Computed values

r²SCAN gives Mo1 Nb1 W2 in F4̄3m a lattice constant a of 6.381 Å, a density of 14.22 g/cm³, a mean distance to the nearest neighbour of 2.763 Å and a shortest distance between two atoms of 2.763 Å.

r²SCAN gives a Si_Al center in Ag3 Al2 La1 in P6/mmm (site fraction 1/12) a lattice constant a of 5.747 Å, a lattice constant c of 4.236 Å, a mean distance from the doped site to its 6 nearest neighbours of 2.670 Å and a change in volume per atom of -0.200 %.

r²SCAN predicts that C1 Ca1 N1 Ni1 in P4/nmm has a lattice constant a of 3.441 Å, a lattice constant c of 7.422 Å, a density of 4.715 g/cm³, a mean distance to the nearest neighbour of 1.789 Å and a shortest distance between two atoms of 1.325 Å.

r²SCAN predicts that a Ti_Sc center in O4 Sc1 V1 in C2/c (site fraction 1/4) has a lattice constant a of 6.500 Å, a lattice constant b of 10.50 Å, a lattice constant c of 4.754 Å, a mean distance from the doped site to its 8 nearest neighbours of 2.123 Å and a change in volume per atom of -3.367 %.

r²SCAN predicts that a Li_Ag center in Ag2 O4 Se1 in Fddd (site fraction 1/8) has a lattice constant a of 5.800 Å, a lattice constant b of 11.00 Å, a lattice constant c of 12.62 Å, a mean distance from the doped site to its 6 nearest neighbours of 2.400 Å and a change in volume per atom of -2.490 %.

r²SCAN predicts that a La_Ba center (next to 4 Al and 8 Ga) in ordered BaGa₁.₅Al₀.₅ in Fmmm (site fraction 1/8) has a lattice constant a of 8.859 Å, a lattice constant b of 10.15 Å, a lattice constant c of 15.32 Å, a mean distance from the doped site to its 12 nearest neighbours of 3.515 Å and a change in volume per atom of -2.560 %.

r²SCAN gives a Ge_Si center (site 2 of 3) in Fe6 Si6 Y1 in P6/mmm (site fraction 1/18) a lattice constant a of 4.965 Å, a lattice constant c of 7.933 Å, a mean distance from the doped site to its 6 nearest neighbours of 2.464 Å and a change in volume per atom of 0.638 %.

r²SCAN predicts that B substituting for C (site 1 of 4) in SnSi7C8 in C2 (1 in 24) has a lattice constant a of 9.966 Å, a lattice constant b of 4.448 Å, a lattice constant c of 8.905 Å, a mean distance from the doped site to its 4 nearest neighbours of 1.970 Å and a change in volume per atom of 1.030 %.

PBEsol gives a (100) slab of Au4 In1 Sr1 Zn1 (slab thickness of about 7 Å) a lattice constant a of 5.462 Å, a lattice constant b of 7.099 Å, a mean distance to the nearest neighbour of 2.769 Å and a height between the outermost atoms of 5.819 Å.

r²SCAN predicts that a Zr_Sc center (5-fold site) in Sc5 Te3 in P6₃/mcm (site fraction 1/20) has a lattice constant a of 8.524 Å, a lattice constant c of 5.781 Å, a mean distance from the doped site to its 5 nearest neighbours of 2.980 Å and a change in volume per atom of -0.171 %.

r²SCAN predicts that Bi2 S1 Y3 in P3̄m1 has a lattice constant a of 4.279 Å, a lattice constant c of 10.54 Å, a density of 7.123 g/cm³, a mean distance to the nearest neighbour of 2.998 Å and a shortest distance between two atoms of 2.886 Å.

r²SCAN gives Se substituting for S (5-fold site) in MnSbS2Cl in Pnma (1 in 16) (remark: not the ground state) a lattice constant a of 9.559 Å, a lattice constant b of 3.821 Å, a lattice constant c of 12.41 Å, a mean distance from the doped site to its 5 nearest neighbours of 2.836 Å and a change in volume per atom of 0.684 %.

r2SCAN+D3(BJ) predicts that Hf3S4Se2 in P31m has a lattice constant a of 6.355 Å and a lattice constant c of 6.014 Å.

HSE06 predicts that Co substituting for In in In2Si2O7 in C2/m (1 in 6) has a lattice constant a of 6.580 Å, a lattice constant b of 8.560 Å, a lattice constant c of 4.690 Å, a mean distance from the doped site to its 6 nearest neighbours of 2.031 Å and a change in volume per atom of -2.370 %.

r²SCAN gives Cu7BiO12 in Im-3 a lattice constant a of 7.267 Å.

r²SCAN predicts that Cu1 Mg7 O8 in P4/mmm has a lattice constant a of 4.195 Å and a lattice constant c of 8.435 Å.

r²SCAN predicts that Cu4 Ir3 Pt1 in C2/m has a lattice constant a of 7.422 Å, a lattice constant b of 7.499 Å, a lattice constant c of 5.283 Å and a β of the conventional cell of 133.9 °.

r²SCAN predicts that an Au_Co center (site 2 of 2) in ordered Hf₁.₅Zr₁.₅Co₂Si₃ in Amm2 (site fraction 1/12) has a lattice constant a of 12.84 Å, a lattice constant b of 3.831 Å, a lattice constant c of 10.00 Å, a mean distance from the doped site to its 4 nearest neighbours of 2.468 Å and a change in volume per atom of 1.108 %.

r²SCAN predicts that Ag1 Ca1 La1 Pd1 in Pm has a lattice constant a of 4.046 Å, a lattice constant b of 4.468 Å, a lattice constant c of 6.113 Å, a density of 6.262 g/cm³, a mean distance to the nearest neighbour of 3.001 Å and a mean distance from Ag to its 9 nearest neighbours of 3.101 Å.

r²SCAN predicts that a Pd_Pt center in Nb7 Pt1 in R3̄m (site fraction 1/4) has a lattice constant a of 9.323 Å, a lattice constant c of 11.19 Å, a mean distance from the doped site to its 14 nearest neighbours of 3.034 Å and a change in volume per atom of 0.053 %.

r²SCAN predicts that ordered Sn₀.₀₆₂₅Si₀.₄₃₇₅Ge₀.₅ in Amm2 has a lattice constant a of 7.948 Å, a lattice constant b of 7.942 Å and a lattice constant c of 11.21 Å.

r²SCAN gives a Ge_Zn center (site 1 of 8) in S1 Zn1 in P3m1 (site fraction 1/24) a lattice constant a of 3.820 Å, a lattice constant c of 25.17 Å, a mean distance from the doped site to its 4 nearest neighbours of 2.571 Å and a change in volume per atom of 1.524 %.

r²SCAN predicts that an In_Sn center (site 2 of 2) in Ag1 As3 Sn2 in Cc (site fraction 1/12) has a lattice constant a of 7.394 Å, a lattice constant b of 12.91 Å, a lattice constant c of 7.367 Å, a mean distance from the doped site to its 4 nearest neighbours of 2.648 Å and a change in volume per atom of -0.229 %.

HSE06 predicts that a Sn_Hg center in cinnabar-type HgTe (site fraction 1/12) has a lattice constant a of 4.606 Å, a lattice constant c of 10.59 Å, a mean distance from the doped site to its 2 nearest neighbours of 3.023 Å and a change in volume per atom of -0.518 %.